| compound | space group | functional | surface formation energy [J m-2] |
|---|---|---|---|
| La2RuN3(110) | Immm | r²SCAN+rVV10 | 1.36 |